Na2SnWO6 in R-3 by PBEsol → hole effective mass m_h* harmonically averaged over directions 3.040 m0, Hill-averaged shear modulus G_H 57.98 GPa, Young's modulus E in the Hill approximation 153.2 GPa, elastic tensor component C11 259.1 GPa, elastic tensor component C12 88.35 GPa
ScAg4 in I4/m, at p = 8 GPa by PBEsol → volumetric strain -5.897 %